Calculated properties

r²SCAN+rVV10 run on monoclinic La6SbAs2Se3 in C2/m, monoclinic finished: zz component of the Sb electric-field-gradient tensor in its principal axis system = 1.56 ×10²¹ V/m², Sb quadrupolar asymmetry parameter ηQ = 0.24, absolute value of the nuclear quadrupole coupling constant of antimony = 20.5 MHz, max. NQR freq. (Sb) = 6.08 MHz, zz component of the As electric-field-gradient tensor in its principal axis system = 1.14 ×10²¹ V/m², As quadrupolar asymmetry parameter ηQ = 0.12
r2SCAN run on trigonal Gd6Al2SiS14 in P3, trigonal finished: shortest Si–S bond length = 2.11 Å, shortest Al–S bond length = 2.20 Å, shortest Gd–S bond length = 2.76 Å
r²SCAN + SOC run on P2S7 in P-1 finished: spin splitting ΔEVB = 0.00 meV, valence-band spin-splitting coefficient α = 0.00 eV Å, conduction-band spin splitting = 0.00 meV, SOC-induced spin-splitting parameter α (conduction band) = 0.00 eV Å
r2SCAN run on tetragonal LaRu2SiAs in I4mm, tetragonal finished: free-carrier plasma frequency = 3.98 eV, RMS Fermi velocity = 4.86 ×10⁵ m/s, ρ0 × λ = 16.6 ×10⁻¹⁶ Ω m², minimum plasma energy ħω_p = 3.20 eV, max. plasma freq. = 5.19 eV, resistivity–mean free path product along the best axis = 10.2 ×10⁻¹⁶ Ω m²
r2SCAN run on hexagonal Mn4CuZnC2 in P-6m2, hexagonal finished: magnetization M = 1.29 μB per atom
r2SCAN run on tetragonal MgNiPd6 in P4/mmm, tetragonal finished: shortest Ni–Pd bond length = 2.70 Å, distance between nearest palladium atoms = 2.70 Å, shortest Mg–Pd bond length = 2.74 Å
r²SCAN+rVV10 run on Sn5S2I6 in C2/m finished: average Bader charge of Sn = 1.03 e, average Bader charge of S = -1.01 e, average Bader charge of I = -0.52 e
r²SCAN+rVV10 run on rhombohedral La2IrBr in R-3m, rhombohedral finished: average atomic basin volume of lanthanum from Bader analysis = 24.1 Å³, average atomic basin volume of iridium from Bader analysis = 33.2 Å³, average atomic basin volume of bromine from Bader analysis = 36.2 Å³